DFT results

| formula | symmetry | system | functional | result |
|---|---|---|---|---|
| Ru2Co2CuAl5 | P4/mmm | neutral Ru-on-Al antisite (next to 6 Al, 4 Cu and 4 Ru), 40-atom cell | r2SCAN | mean outward displacement of first-shell atoms from the defect site 0.024 Å; largest atomic shift in the host crystal 0.131 Å |
| MgSe4Zn3 | P-43m | P_Se defect, on 1 of 16 sublattice sites | r2SCAN+D3(BJ)-ATM | substitution energy E_sub 2.46 eV |
| CaZnAl | - | (100) film, about 9 Å thick (on the ordered crystal's own axes) | PBEsol | WF 3.72 eV |
| ZrNiSi | P4/nmm | Pt substituting for Ni, 1 in 8 | r2SCAN+rVV10 | substitution energy E_sub -0.42 eV |